## NbSn2Se6 (C2/m), at 2 GPa
r²SCAN+D3(BJ) results
density of states within about 0.2 eV of the Fermi energy: 0.202 states/eV per atom

## Sc2SbBi (R-3m)
HSE06 results
atomic volume: 26.1 A^3/atom

## IrCu15 (P-6m2)
LDA results
remark: doubtful: it includes the strain energy of another functional's geometry
E_form: 0.05 eV atom⁻¹

## Ca2LuNi7P3 (I-4m2)
r2SCAN results
remark: without LO-TO splitting
ω_max(Γ): 406 cm^-1

## AlB2-type NbB2 (P6/mmm)
rSCAN results
density of states within about 0.2 eV of the Fermi energy: 0.327 states/eV per atom
mean carrier speed at the Fermi energy: 8.520 10⁵ m/s

## α-P3N5 (C2/c)
revPBE0 results
calculated Eg (direct): 6.183 eV

## Hf8FeCoZn2 (I4/mmm)
PBEsol results
net spin moment: 0.08 μ_B/atom

## CBr4 (I-42m), at 2 GPa
SCAN+rVV10 results
directionally averaged hole effective mass (harmonic mean): 1.099 m₀